NdCdGa (P6̄2m) by DFT (r2SCAN) -> interband contribution to ε_2 at 0.5 eV 28, interband contribution to ε_2 at 0.75 eV 38, interband contribution to ε_2 at 1 eV 39, interband contribution to ε_2 at 1.25 eV 36, interband contribution to ε_2 at 1.5 eV 30, interband contribution to ε_2 at 2 eV 27
W₂N (P6₃/mmc) by DFT (r2SCAN) -> interband contribution to ε_2 at 3 eV 12, interband contribution to ε_2 at 5 eV 17
Cu₂ZnSnSe₄ (I4̄2m) by DFT (r2SCAN) -> interband contribution to ε_2 at 0.5 eV 3.8, interband contribution to ε_2 at 0.75 eV 3.8, interband contribution to ε_2 at 1 eV 4.9, interband contribution to ε_2 at 1.25 eV 7.1, interband contribution to ε_2 at 1.5 eV 6.4, interband contribution to ε_2 at 2 eV 3.7
CaZnIn₅ (P4/mmm) by DFT (r2SCAN) -> interband contribution to ε_2 at 0.5 eV 96, interband contribution to ε_2 at 0.75 eV 61, interband contribution to ε_2 at 1 eV 43, interband contribution to ε_2 at 1.25 eV 34, interband contribution to ε_2 at 1.5 eV 29, interband contribution to ε_2 at 2 eV 16
Zr5N2 (C2/c) by DFT (r2SCAN) -> interband contribution to ε_2 at 0.5 eV 57, interband contribution to ε_2 at 0.75 eV 46, interband contribution to ε_2 at 1 eV 38, interband contribution to ε_2 at 1.25 eV 31, interband contribution to ε_2 at 1.5 eV 21, interband contribution to ε_2 at 2 eV 17
CrCoNiGa (F4̄3m) by DFT (r2SCAN) -> interband contribution to ε_2 at 3 eV 13, interband contribution to ε_2 at 5 eV 8.3
Pd7Zn3 (C2/m) by DFT (r2SCAN) -> interband contribution to ε_2 at 0.5 eV 69, interband contribution to ε_2 at 0.75 eV 47, interband contribution to ε_2 at 1 eV 42, interband contribution to ε_2 at 1.25 eV 37, interband contribution to ε_2 at 1.5 eV 30, interband contribution to ε_2 at 2 eV 21
ordered Pd₃Sn₀.₇₅Ge₀.₂₅ (P4/mmm) by DFT (r2SCAN) -> interband contribution to ε_2 at 3 eV 13, interband contribution to ε_2 at 5 eV 5.9